First-principles data

At the PBEsol level, MgHg2ZnTe4 (P3m1) (+2.25% shear strain between [11-20] and [0001]) (remark: without LO-TO splitting) shows a highest zone-center phonon of 260 cm-1.

At the AM05 level, Mn1 Ta2 (I4/mmm) (remark: without LO-TO splitting) shows a highest zone-center phonon of 261 cm-1.

According to PET-OMAD-S (machine-learned potential), Au1 Ir2 (I4/mmm) (remark: without LO-TO splitting) has a highest zone-center phonon of 201 cm-1.

At the r2SCAN level, hcp lutetium (remark: without LO-TO splitting) shows a highest zone-center phonon of 127 cm-1.

According to r2SCAN, As2 Ga4 P1 Sb1 (I-4) (-3% uniaxial strain along [110], other dimensions held) (remark: without LO-TO splitting) has a highest zone-center phonon of 357 cm-1.

According to r2SCAN, C1 Si5 (P-6m2) (-2% uniaxial strain along [1-100]) (remark: without LO-TO splitting) has a highest zone-center phonon of 735 cm-1.

According to PBEsol, B1 Cu2 Ga1 Se4 (I-4) (remark: without LO-TO splitting) has a highest zone-center phonon of 539 cm-1.

According to PBEsol, Ru1 Zn2 (P4/mmm) (remark: without LO-TO splitting) has a highest zone-center phonon of 282 cm-1.